Computed values

Calculations on In2SbSe (No. 123) with DFT-LDA (remark: doubtful: it includes the strain energy of another functional's geometry) yield an enthalpy of formation of -0.27 eV atom⁻¹. With HSE06 hybrid DFT, we obtain for SrMgNiGa (No. 160) (remark: doubtful: it includes the strain energy of another functional's geometry) an enthalpy of formation of -0.23 eV atom⁻¹. Calculations on InAlTe3 (No. 160) with optB86b-vdW (remark: doubtful: it includes the strain energy of another functional's geometry) yield an enthalpy of formation of -0.29 eV atom⁻¹. Calculations on Ti2Al3 (No. 83) with HSE06 hybrid DFT (remark: doubtful: it includes the strain energy of another functional's geometry) yield an enthalpy of formation of -0.47 eV atom⁻¹. With vdW-DF-cx, we obtain for Sc2RuSn (No. 123) (remark: doubtful: it includes the strain energy of another functional's geometry) an enthalpy of formation of -0.64 eV atom⁻¹. Calculations on La2Os4Ga3CuC2 (No. 107) with GGA-PBEsol yield an enthalpy of formation of -0.27 eV atom⁻¹. With GGA-PBEsol, we obtain for Ti5Ni3 (Im-3m) an enthalpy of formation of -0.24 eV atom⁻¹. With DFT-LDA, we obtain for wolframite-type GaTaO4 (P2/c) (remark: doubtful: it includes the strain energy of another functional's geometry) an enthalpy of formation of -2.87 eV atom⁻¹. Calculations on HgBi2 (No. 164) with HSE06 hybrid DFT (remark: doubtful: it includes the strain energy of another functional's geometry) yield an enthalpy of formation of 0.05 eV atom⁻¹. With rev-vdW-DF2, we obtain for Pb5STe4 (No. 12) (remark: doubtful: it includes the strain energy of another functional's geometry) an enthalpy of formation of -0.46 eV atom⁻¹. Calculations on Fe2Rh6B (No. 225) with r2SCAN meta-GGA yield an enthalpy of formation of -0.18 eV atom⁻¹. Calculations on Be2SnSiAs4 (No. 82) with r2SCAN meta-GGA yield an enthalpy of formation of -0.26 eV atom⁻¹. Calculations on PdPt2Si2 (No. 127) with PET-OMat-S (machine-learned potential) yield an enthalpy of formation of -0.50 eV atom⁻¹. Calculations on Ag4HgGe2S7 (No. 9) with r2SCAN meta-GGA yield an enthalpy of formation of -0.32 eV atom⁻¹. Calculations on Cu4Hg2SnPbSe8 (No. 44) with r2SCAN meta-GGA yield an enthalpy of formation of -0.27 eV atom⁻¹. Calculations on Ba3Ga2 (C2/c) with r2SCAN meta-GGA yield an enthalpy of formation of -0.40 eV atom⁻¹. With r2SCAN+D3(BJ)-ATM, we obtain for Y3CuO (Cmcm) (remark: doubtful: it includes the strain energy of another functional's geometry) an enthalpy of formation of -1.39 eV atom⁻¹. With PET-OMAD-S (machine-learned potential), we obtain for Sc2CuS (No. 63) an enthalpy of formation of -1.15 eV atom⁻¹. Calculations on Co3Ni3GeSi5 (Pmm2) with r2SCAN meta-GGA yield an enthalpy of formation of -0.31 eV atom⁻¹. With PET-OMAD-S (machine-learned potential), we obtain for CaVGe3 (No. 194) an enthalpy of formation of -0.38 eV atom⁻¹. With SevenNet-l3i5 (machine-learned potential), we obtain for MgIn2 (No. 15) (remark: doubtful) an enthalpy of formation of -0.05 eV atom⁻¹. With GGA-PBEsol, we obtain for Co2InAg3Cu4 (No. 38) an enthalpy of formation of 0.15 eV atom⁻¹. Calculations on CuIn5 (No. 140) with r2SCAN meta-GGA yield an enthalpy of formation of 0.02 eV atom⁻¹. With r2SCAN+rVV10, we obtain for Hf2N2O (No. 11) an enthalpy of formation of -2.43 eV atom⁻¹. Calculations on Pd5Au2Zn2 (C2/m) with optB86b-vdW (remark: doubtful: it includes the strain energy of another functional's geometry) yield an enthalpy of formation of -0.29 eV atom⁻¹. With MACE-MPA-0 (machine-learned potential), we obtain for VW4Si3 (I4/mcm) an enthalpy of formation of -0.29 eV atom⁻¹. With r2SCAN+rVV10, we obtain for PbBi2Te2Se2 (No. 10) an enthalpy of formation of -0.39 eV atom⁻¹. With r2SCAN meta-GGA, we obtain for Sc2O (No. 141) an enthalpy of formation of -2.17 eV atom⁻¹. With SevenNet-l3i5 (machine-learned potential), we obtain for Ti2CSb (R-3m) an enthalpy of formation of -0.79 eV atom⁻¹. Calculations on PdGeS (No. 29) with r2SCAN meta-GGA yield an enthalpy of formation of -0.50 eV atom⁻¹. With r2SCAN meta-GGA, we obtain for dilithium tungstate-IV an enthalpy of formation of -2.42 eV atom⁻¹. Experimentally, Li2WO4 (trigonal, R-3) has a formation enthalpy of -1604 kJ/mol, or -2.375 eV/atom. With SCAN, we obtain for Zr4Ta2Si3C2 (No. 5) (remark: doubtful: it includes the strain energy of another functional's geometry) an enthalpy of formation of -0.40 eV atom⁻¹.